DFT results

r2SCAN+rVV10 gives the (0001) surface of Ag3BiCl6 (space group R-3) a CBM depth below vacuum (semi-local functional) of 4.32 eV and an ionization potential (semilocal DFT) of 7.03 eV.
r2SCAN+rVV10 gives the (100) surface of Pb2O3 (space group P21/c) a CBM depth below vacuum (semi-local functional) of 4.18 eV and an ionization potential (semilocal DFT) of 5.60 eV.
r2SCAN+rVV10 gives the (110) surface plane of stannite CuZn2InS4 a CBM depth below vacuum (semi-local functional) of 4.22 eV and an ionization potential (semilocal DFT) of 5.52 eV.
r2SCAN+rVV10 predicts that the (100) surface plane of cubic perovskite TlMgF3 has a CBM depth below vacuum (semi-local functional) of 1.54 eV and an ionization potential (semilocal DFT) of 6.11 eV.
r2SCAN+U+rVV10 predicts that the (11-20) surface of SrBiFeTiO6 (space group R3) (remark: a learned potential puts a cut that couldn't be used 0.14 J/m² lower) has a CBM depth below vacuum (semi-local functional) of 3.89 eV and an ionization potential (semilocal DFT) of 6.58 eV.
r2SCAN predicts that the (001) surface of PbZrO3 (space group Pbam) (remark: from the mean of two faces 0.5 eV apart) has a CBM depth below vacuum (semi-local functional) of 1.69 eV and an ionization potential (semilocal DFT) of 5.03 eV.
r2SCAN+rVV10 gives the (100) surface plane of Ag2CdSiSe2S2 (space group #5) a CBM depth below vacuum (semi-local functional) of 4.05 eV and an ionization potential (semilocal DFT) of 5.17 eV.
r2SCAN+rVV10 predicts that the (021) surface plane of AgBiSCl2 (space group #63) has a CBM depth below vacuum (semi-local functional) of 4.74 eV and an ionization potential (semilocal DFT) of 6.11 eV.
r2SCAN predicts that the (110) surface plane of Lu2MoO6 (space group #15) (remark: about 1.5 eV less on a face of like energy) has a CBM depth below vacuum (semi-local functional) of 5.89 eV and an ionization potential (semilocal DFT) of 8.18 eV.
r2SCAN+rVV10 predicts that the (100) surface of BiIrSe (space group P213) (remark: about 0.3 eV less on a face of like energy) has a CBM depth below vacuum (semi-local functional) of 4.17 eV and an ionization potential (semilocal DFT) of 5.12 eV.
r2SCAN+rVV10 gives the (11-20) surface plane of Mg3TeO6 (space group #148) (remark: about 0.6 eV more on a face of like energy) a CBM depth below vacuum (semi-local functional) of 1.75 eV and an ionization potential (semilocal DFT) of 6.04 eV.
r2SCAN gives the (100) surface plane of cubic BaSnO3 (remark: from the mean of two faces 2.0 eV apart) a CBM depth below vacuum (semi-local functional) of 3.44 eV and an ionization potential (semilocal DFT) of 5.00 eV. Experimentally, BaSnO3 (Pm-3m) has an electron affinity of 3.91 eV and an ionisation energy of 7.01 eV.
r2SCAN+rVV10 gives the (11-20) surface plane of Sr4MoO6 (space group #167) a CBM depth below vacuum (semi-local functional) of 1.12 eV and an ionization potential (semilocal DFT) of 1.58 eV.
r2SCAN gives the (010) surface of Li2BeSiO4 (space group Pc) a CBM depth below vacuum (semi-local functional) of 0.15 eV and an ionization potential (semilocal DFT) of 7.06 eV.
r2SCAN+rVV10 gives the (10-2) surface plane of Bi3SbTe6 (space group #11) a CBM depth below vacuum (semi-local functional) of 4.39 eV and an ionization potential (semilocal DFT) of 5.14 eV.
r2SCAN+rVV10 gives the (11-20) surface plane of rhombohedral LaGaO3 (remark: about 1.1 eV less on a face of like energy) a CBM depth below vacuum (semi-local functional) of 2.24 eV and an ionization potential (semilocal DFT) of 6.77 eV.